Simulation summary

| crystal | space group | case | functional | remark | result | measured |
|---|---|---|---|---|---|---|
| CsZn4P3 | P4/mmm, no. 123 | - | HSE06 hybrid DFT | - | calculated largest gap near EF 0.888 eV; calculated energy of the lowest unoccupied state relative to the highest occupied state 0.888 eV | - |
| diamond cubic Sn | - | Hf at a substitutional site, on 1 of 32 sublattice sites | r2SCAN meta-GGA | - | electronic DOS in a window of about ±0.4 eV centered on the Fermi energy 0.075 states/eV per atom | - |
| Ti3Ga2N | P4132, no. 213 | S on the N site, on 1 of 4 sublattice sites | BEEF-vdW | - | electronic DOS in a window of about ±0.4 eV centered on the Fermi energy 0.672 states/eV per atom | - |
| V5Se4 | I4/m | Au substituting for V (12-fold site), 1 in 15 | r2SCAN+SOC | doubtful: it includes the strain energy of another functional's geometry | substitutional energy 2.53 eV | - |
| Ba2NbN3 (001) surface | C2/c, no. 15 | 6.6-Å-thick slab | PBEsol+DMFT | - | maximum PM-phase persistent d-shell moment 0.000 μB; highest instantaneous on-site magnetic moment of the d electrons 1.579 μB | - |
| LaRhAsF | P4/nmm, no. 129 | - | HSE06 hybrid DFT | doubtful: it includes the strain energy of another functional's geometry | formation energy -2.25 eV atom⁻¹ | - |
| TiWMoAl9 | Fmm2 | Si substituting for Al (next to 8 Al, 1 Mo, 1 Ti and 2 W), 1 in 27 | GAM | doubtful: it includes the strain energy of another functional's geometry | substitutional energy -0.18 eV | - |
| Fe4Pt3Ni2 | C2/m, no. 12 | - | PET-OMat-S (machine-learned potential) | - | formation energy -0.17 eV atom⁻¹ | - |
| PtAgCu2 | I4/mmm, no. 139 | Au on the Cu site, on 1 of 16 sublattice sites | r2SCAN meta-GGA | - | electronic DOS in a window of about ±0.4 eV centered on the Fermi energy 0.286 states/eV per atom | - |
| In2Te3 (0001) surface | R-3c, no. 167 | 10.0-Å-thick slab | DFT (PBEsol) | - | calculated minimum direct energy gap 0.297 eV | bulk In2Te3 (F-43m): smallest direct gap = 1.14 eV (298 K) |
| NbRhNi4 | F-43m | - | LAK | - | electronic DOS in a window of about ±0.4 eV centered on the Fermi energy 1.014 states/eV per atom | - |
| NbW8 | I4/mmm, no. 139 | - | DFT (PBEsol) | - | lowest Γ-point phonon frequency excluding acoustic modes (imaginary reported as negative) 124.5 cm-1 | - |